r2SCAN+rVV10 gives the added Ni atom (originally bonded to 3 Ni) carrying 1 hfac on Ni(111) with one atom added on the surface (1.30 nm² slab cell) a Bader net atomic charge (NAC) of Ni of 0.65 e, a total ligand charge by Bader partitioning of -1.52 e, a Ni atom outward displacement of -0.02 angstrom, a shortest Ni–surface bond length of 2.20 angstrom and a remaining surface coordination of the Ni atom, ligands excluded of 3.
r2SCAN+rVV10 predicts that a top Ni atom (originally bonded to 5 Cl) carrying 1 OiPr (the surface has 1 Cl fewer) on NiCl2(10-14) surface (1.44 nm² slab cell) has a Bader net atomic charge (NAC) of Ni of 1.15 e, a total ligand charge by Bader partitioning of -0.56 e, a Ni atom outward displacement of -0.08 angstrom, a shortest Ni–surface bond length of 2.30 angstrom and a remaining surface coordination of the Ni atom, ligands excluded of 4.